Computed values

Co2B2O5 (space group P-1) was studied in DFT-r2SCAN (remark: doubtful: the cell isn't fully relaxed), where its maximum local spin moment equals 2.653 μB.
Within DFT-HSE06, the (11-20) surface plane of Ba2Pt6SiAs (space group R-3m) (6.7 Å thick film) (remark: doubtful: it includes the strain energy of another functional's geometry) is found to have a surface energy σ of 0.88 J m-2.